Computed values

Q: What does PBEsol on r2SCAN geometries give for slip by 1/3[11̄00] on the (0001) plane in Zn (P6₃/mmc, No. 194) (remark: not checked against measurements)?
A: The γ_us (normal relaxation only) is 152 mJ/m² and the generalized stacking fault energy (GSFE) at the end of the slip path, relaxed only normal to the fault plane is 127 mJ/m².

Q: What does r²SCAN give for slip by 1/2[11̄0] on the (110) plane in Al₂Pt (Fm3̄m, No. 225) (glide plane in the 2.09 Å interlayer gap) (remark: not checked against measurements)?
A: The unstable stacking energy, atoms relaxed laterally as well as along the fault normal is 860 mJ/m² and the position of the unstable stacking fault as a fraction of the slip vector (normal and lateral relaxation) is 0.5.

Task: estimate the r²SCAN result for slip by [001] on (110) in NiAl (Pm-3m) (under 2% compressive biaxial strain in the plane) (remark: not checked against measurements).
Answer: unstable stacking energy, atoms relaxed laterally as well as along the fault normal 816 mJ/m² and position of the unstable stacking fault as a fraction of the slip vector (normal and lateral relaxation) 0.7

Q: What does HSE06 on r2SCAN geometries give for slip by 1/2[1-10] on (111) in AlSb (F-43m) (in the glide set) (remark: not checked against measurements)?
A: The unstable stacking energy, atoms relaxed laterally as well as along the fault normal is 1143 mJ/m².

Q: What does r²SCAN give for slip by 1/3[1̄1̄23] on the (112̄2) plane in CdS (P6₃mc, No. 186) (glide plane in the 1.34 Å interlayer gap) (remark: not checked against measurements)?
A: The unstable stacking energy, atoms relaxed laterally as well as along the fault normal is 892 mJ/m² and the position of the unstable stacking fault as a fraction of the slip vector (normal and lateral relaxation) is 0.73.

Task: estimate the RPBE on r2SCAN geometries result for slip by 1/6[112̄] on the (111) plane in Rh (Fm3̄m, No. 225) (normal strain of −3% across the plane (negative = compressive), σ_⊥ held at the resulting value and its work included) (remark: not checked against measurements).
Answer: γ_us (normal relaxation only) 537 mJ/m² and generalized stacking fault energy (GSFE) at the end of the slip path, relaxed only normal to the fault plane 180 mJ/m²

Task: estimate the PBEsol on r2SCAN geometries result for slip by 1/2[11̄0] on the (110) plane in HfN (Fm3̄m, No. 225) (normal strain of −3% across the plane (negative = compressive), σ_⊥ held at the resulting value and its work included) (remark: not checked against measurements).
Answer: γ_us (normal relaxation only) 2132 mJ/m²

Task: estimate the r²SCAN result for slip by 1/2[11̄0] on the (110) plane in GaN (F4̄3m, No. 216) (remark: not checked against measurements).
Answer: γ_us (normal relaxation only) 3162 mJ/m², u_max/u_slip on the γ-line, with relaxation only perpendicular to the slip plane 0.5 and τ_max (relaxed only along the normal) 32.91 GPa

Q: What does PBEsol on r2SCAN geometries give for slip by 1/6[11-2] on (111) in CdTe (F-43m) (in the glide set, under 3% tensile strain along the plane's normal, counting the work against that constant stress) (remark: not checked against measurements)?
A: The γ_us (normal relaxation only) is 471 mJ/m² and the generalized stacking fault energy (GSFE) at the end of the slip path, relaxed only normal to the fault plane is 11.7 mJ/m².

Q: What does LDA on r2SCAN geometries give for slip by 1/6[112̄] on the (111) plane in InP (F4̄3m, No. 216) (glide set, on the plane adjacent to a pre-existing intrinsic stacking fault, as in twinning) (remark: not checked against measurements)?
A: The unstable stacking energy measured from the perfect lattice, with relaxation only perpendicular to the slip plane is 1176 mJ/m² and the GSFE at full slip relative to the perfect crystal, out-of-plane relaxation only is 23.7 mJ/m².

Q: What does PBEsol on r2SCAN geometries give for slip by 1/2[11̄0] on the (111) plane in GaSb (F4̄3m, No. 216) (on the shuffle plane, 3% out-of-plane compression, constant-stress work term included) (remark: not checked against measurements)?
A: The γ_us (normal relaxation only) is 869 mJ/m².

Task: estimate the HSE06 on r2SCAN geometries result for slip by 1/2[11̄0] on the (111) plane in C (Fd3̄m, No. 227) (shuffle set, free-hole concentration of 2×10²⁰ cm⁻³) (remark: not checked against measurements).
Answer: γ_us (normal relaxation only) 10009 mJ/m²